Q: What does WC give for a neutral vacant La site (VLa) in LaRhPd₂Al₄ [R3̄m, rhombohedral] (32-atom supercell, referenced to the pure elements) (remark: doubtful: it includes the strain energy of another functional's geometry)?
A: The formation energy is 3.58 eV.

Q: What does PBEsol give for Sr₂CaPt₇Si₂ [C2/m, monoclinic]?
A: The density of states within about 0.4 eV of the Fermi level is 0.353 states/eV per atom.

Q: What does PBEsol give for a neutral Br-on-S antisite (BrS) in LuSBr [Pmmn, orthorhombic] (cell size N_atoms = 24)?
A: The calculated widest gap near the Fermi level is 2.575 eV and the calculated gap between filled and empty levels is 0.000 eV.

Task: estimate the PBEsol result for a neutral P vacancy (site 3 of 4) in TaNb5As2P4 [P1] (48-atom cell, from the pure elements).
Answer: formation energy 4.62 eV

Task: estimate the LDA result for the YAu₄Zn₃ (101̄0) surface [R3̄m, rhombohedral] (film thickness 3.8 Å).
Answer: calculated band gap 0.00 eV

Task: estimate the r2SCAN result for Bi substituting for Sb (BiSb) (9-fold site) in Pd₂Sb [Cc, monoclinic] (on 1 of 12 sublattice sites).
Answer: lattice constant a 3.449 Å, lattice constant b 17.63 Å, lattice constant c 6.991 Å, mean distance from the doped site to its 9 nearest neighbours 2.809 Å and change in volume per atom 0.738 %

Task: estimate the r2SCAN+rVV10 result for the Ta₂Cr (001) surface [I4/mmm, tetragonal] (film thickness 9.7 Å).
Answer: work function 4.29 eV

Task: estimate the PBEsol+DMFT result for a neutral Hf vacancy in HfNb2WN2 [P4mm] (24-atom cell).
Answer: largest lasting moment of a d shell in the paramagnet 0.144 μB and largest instantaneous moment of a d shell 1.735 μB